First-principles data

Crystal; System; Method; Remark; Result
reaction CH3CH2OH* → CH3CH2O* + H* on Mo(110) with 1.1 toluene per nm² preadsorbed; in-plane cell area 1.75 nm²; harmonic transition-state theory on r2SCAN+rVV10//rev-vdW-DF2; "the same calculation in rev-vdW-DF2 missed its lab check on clean surfaces' barriers; any barrier to entering the layer is left out"; log10 of the reaction probability per collision from the gas (300 °C, if the layer doesn't block it) 0.0
CH3CH2OH* → CH3CHOH* + H* on Rh(111) precovered with 3.0 PF3/nm²; in-plane cell area 1.01 nm²; harmonic transition-state theory on RPBE//rev-vdW-DF2; any barrier to entering the layer is left out; log10 of the reaction probability per collision from the gas (300 °C, if the layer doesn't block it) -11.1
the reaction AlHF2* → AlHF* + F* on Ir(111); -; harmonic transition-state theory on optB88-vdW//rev-vdW-DF2; "the same calculation in rev-vdW-DF2 missed its lab check on barriers; no saddle was found on the path"; log10 of the reaction probability per collision from the gas (300 °C) 0.0
reaction Ru(dmbd)(CO)3* → Ru(dmbd)(CO)2* + CO* on Ru(10-15) precovered with 5.9 CO per nm²; 1.69 nm² cell, dmbd: 2,3-dimethylbutadiene; harmonic transition-state theory on rev-vdW-DF2; "this method missed its lab check on clean surfaces' barriers; any barrier to entering the layer is left out; no saddle, and the path may rise further; may be too fast, as any rise to the separated fragments isn't counted"; log10 of the reaction probability per collision from the gas (300 °C, if the layer doesn't block it) 0.0